Q: What does DFT (r2SCAN) give for Sc<sub>11</sub>Si<sub>10</sub> [I4/mmm]?
A: The nearest-neighbour Si–Si distance is 2.39 angstrom and the d<sub>NN</sub>(Sc–Si) is 2.62 angstrom.

Q: What does r²SCAN+rVV10 give for HoK<sub>3</sub>Se<sub>6</sub>Y<sub>2</sub> [C2/m]?
A: The d<sub>NN</sub>(Ho–Se) is 2.86 angstrom, the d<sub>NN</sub>(Y–Se) is 2.88 angstrom and the d<sub>NN</sub>(K–Se) is 3.26 angstrom.

Task: estimate the r²SCAN+rVV10 result for Ca3YSe4 [Cmmm].
Answer: d<sub>NN</sub>(Y–Se) 2.89 angstrom and d<sub>NN</sub>(Ca–Se) 2.92 angstrom

Q: What does DFT (r2SCAN) give for CoCuGaNb [F-43m]?
A: The d<sub>NN</sub>(Co–Ga) is 2.59 angstrom and the d<sub>NN</sub>(Nb–Cu) is 2.59 angstrom.

Q: What does DFT (r2SCAN) give for Fe<sub>2</sub>InTi [P4/mmm]?
A: The d<sub>NN</sub>(Fe–In) is 2.72 angstrom and the d<sub>NN</sub>(Fe–Ti) is 2.72 angstrom.

Q: What does DFT (r2SCAN) give for SrCa2Ag2 [P4/mbm]?
A: The nearest-neighbour Ag–Ag distance is 2.89 angstrom, the d<sub>NN</sub>(Ca–Ag) is 3.25 angstrom and the d<sub>NN</sub>(Sr–Ag) is 3.31 angstrom.

Q: What does r²SCAN+rVV10 give for C6H4Cl2N2NiO [P2/c]?
A: The d<sub>NN</sub>(C–H) is 1.08 angstrom, the d<sub>NN</sub>(C–N) is 1.32 angstrom, the d<sub>NN</sub>(O–N) is 1.36 angstrom, the d<sub>NN</sub>(Ni–N) is 2.08 angstrom and the d<sub>NN</sub>(Ni–Cl) is 2.38 angstrom.

Q: What does DFT (r2SCAN) give for Cu<sub>4</sub>Sn<sub>4</sub>Ti<sub>3</sub> [Immm]?
A: The d<sub>NN</sub>(Cu–Sn) is 2.51 angstrom and the d<sub>NN</sub>(Ti–Sn) is 2.88 angstrom.